formula	system	method	remark	I_IR per cell (E ⊥ surface) [km/mol]
low-cristobalite SiO2(101) (NH2 coverage: 4.9 nm⁻²)	band of the bend of NH bonded to Hf and Si (one mode per cell) at the reacting site after the step N-H* + HfCl4 → N-HfCl3* + HCl, 1.6 nm² surface cell	GGA-PBEsol	not checked against measurements; one of several forms of this termination; the product may have lower forms	110
Si(110) covered with hydrogen except at the reacting site	band of the scissor of BH2 bonded to Si (one mode per cell) at the reacting site after the step BH3(g) → BH2* + H* (at two bonded surface atoms (bare Si and bare Si)), 1.3 nm² surface cell	GGA-PBEsol	not checked against measurements; the product may have lower forms	6.9